## TiN(001)–amorphous HfO2–TiN(001) junction with O added at an areal density of 5.2 nm⁻², Ti atom (bonded to 5 N at 1.97 to 2.14 Å; 2.3 Å from the defect's centre; in the electrode's outer plane) at an O vacancy (2.1 Å into the amorphous HfO2 from the electrode's outer plane) in a stack
LAK ΔSCF on r2SCAN geometries results
remark: atoms' shifts narrowly missed their lab check; one small model of the interface; the stack has a lower, rebuilt form; includes a wider rearrangement of the stack; atoms move off their sites
Ti 2p CLS vs. the same atom with the defect absent: -0.69 eV